With GGA-PBE, we obtain for WMoO6 (Amm2) (shear strain of +1.12% between the [010] and [001] directions) an elastic strain energy of 0.206 meV atom⁻¹ and a σ_shear of 0.398 GPa.
With rigid-ion Morse (force field), we obtain for anatase-type SnO2 (I41/amd) (+2.4% biaxial strain in the (001) plane) an elastic strain energy of 16.56 meV atom⁻¹ and a mean in-plane normal stress in the tension-positive convention of 8.098 GPa.
Calculations on CoFe (Cmm2) (+1.5% biaxial strain in the (010) plane) with MEAM (force field) yield an elastic strain energy of 6.180 meV atom⁻¹ and a mean in-plane normal stress in the tension-positive convention of 5.609 GPa.
Calculations on Ba2MnMoO6 (Fm-3m) (ε_biax = +4.5% in the (001) plane) with MACE-MPA-0+D3(BJ) (machine-learned potential) yield an elastic strain energy of 28.40 meV atom⁻¹ and a mean in-plane normal stress in the tension-positive convention of 6.871 GPa.